Computed values

Task: estimate the GGA-PBEsol result for the CuPtFe(100) surface (Imm2) (5.4 Å film).
Answer: work function φ 4.79 eV

Task: estimate the MS-PBEl result for MgTa2Pd9 (P4/mmm).
Answer: mean density of states in a window of roughly ±0.4 eV centred on E_F 0.406 states/eV per atom

Q: What does HISS give for the Sn₄CuAuCo₂(101̄0) surface (P3̄m1) (3.5 Å film)?
A: The mean density of states in a window of roughly ±0.2 eV centred on E_F is 0.420 states/eV per atom, the spin polarization ratio near the Fermi energy is 4.27 % and the highest spin moment of any atom is 2.022 μ_B.

Q: What does HISS give for the Mo₂Nb(110) surface (I4/mmm) (6.7 Å film)?
A: The work function φ is 4.74 eV.

Q: What does GGA-PBEsol give for the (001) surface of TiPd2 (I4/mmm) (17.2 Å film)?
A: The work function φ is 4.75 eV.

Q: What does DD-RSH-CAM give for ScTaO4 (I41/a)?
A: The computed E_g is 6.27 eV.

Q: What does GGA-PBEsol give for Ga₂CuPSe₂ (I4̄m2)?
A: The stiffness matrix element C44 is 47.25 GPa, the Poisson's ratio (Voigt–Reuss–Hill average) is 0.294, the longitudinal sound speed in the polycrystalline material is 4.892 km s⁻¹, the polycrystalline transverse sound velocity is 2.643 km s⁻¹ and the θ_D^el is 318.3 K.

Q: What does HISS give for the (11-20) surface of YScCu2O4 (P-3m1) (8.4 Å film)?
A: The computed E_g is 3.86 eV.

Task: estimate the PBEsol+DMFT result for a neutral strontium-site vacancy in AgRuSrP (P4/nmm) (32-atom cell).
Answer: largest paramagnetic-state d-shell local moment at long times 0.033 μ_B and highest instantaneous on-site magnetic moment of the d electrons 1.431 μ_B

Task: estimate the r2SCAN meta-GGA result for the RuLa₂Si(112̄0) surface (R3m) (8.4 Å film).
Answer: average nearest-neighbour interatomic distance 2.631 Å, film thickness measured between the outermost atomic centers 6.732 Å and minimum nearest-neighbour distance 2.360 Å

Task: estimate the DD-RSH-CAM result for a neutral Cd-on-Zn antisite in Cd5ZnSe2Te4 (P3m1) (48-atom cell).
Answer: computed widest band gap in the vicinity of the Fermi level 1.416 eV and computed occupied-unoccupied gap 1.416 eV

Q: What does DFT-LDA give for Se substituting for P in Zn2PN3 (Cmc21) (1 in 6)?
A: The computed occupied-unoccupied gap is 0.209 eV.

Task: estimate the GGA-PBEsol result for the (100) surface of MgAg2Cu (I-4m2) (5.9 Å film).
Answer: γ_surf 1.18 J/m²

Q: What does rSCAN give for MoCr₂WZr₂ (C2/m)?
A: The mean density of states in a window of roughly ±0.4 eV centred on E_F is 0.672 states/eV per atom.

Q: What does HISS give for neutral hydrogen at an interstitial site in CoCa₅O₆ (C2/m) (36-atom cell)?
A: The computed occupied-unoccupied gap is 3.330 eV, the net μ_spin per cell is 8 μ_B and the highest spin moment of any atom is 2.763 μ_B.

Task: estimate the AM05 result for molybdenum substituting for titanium in ilmenite nickel titanium trioxide (1 in 8) (remark: not the ground state; doubtful).
Answer: net μ_spin per cell 14 μ_B and highest spin moment of any atom 1.486 μ_B

Q: What does GGA-PBEsol give for Ru₃MnV₂ (P4/mmm) (remark: not the ground state; without LO-TO splitting)?
A: The highest Γ-point phonon frequency is 272 cm^-1.

Q: What does HSE06 hybrid DFT give for the neutral gallium self-interstitial in AlGa₃PAs₃ (Pc) (32-atom cell, from the pure elements) (remark: doubtful: it includes the strain energy of another functional's geometry)?
A: The energy of formation is 2.85 eV.

Q: What does r2SCAN meta-GGA give for the Cu₂Pt₃W(110) surface (P4/mmm) (3.9 Å film)?
A: The mean density of states in a window of roughly ±0.2 eV centred on E_F is 0.754 states/eV per atom.

Q: What does HSE03 give for the GaIn₄P₅(100) surface (I4̄) (9.1 Å film)?
A: The electron affinity χ is 3.25 eV.

Task: estimate the HISS result for the Zn₄SSe₃(112̄0) surface (P3m1) (3.9 Å film).
Answer: electron affinity χ 2.82 eV

Q: What does HSE06 hybrid DFT give for lead substituting for bismuth in TaBiCa₂O₆ (R3̄) (1 in 4)?
A: The computed widest band gap in the vicinity of the Fermi level is 2.096 eV and the computed occupied-unoccupied gap is 0.000 eV.

Q: What does r2SCAN meta-GGA give for V₂TiHfSe₈ (C2/m)?
A: The magnetization M is 0.20 μB/atom.

Q: What does GGA-PBEsol give for the CoNb₂(101) surface (I4/mcm) (3.8 Å film)?
A: The mean density of states in a window of roughly ±0.2 eV centred on E_F is 1.300 states/eV per atom.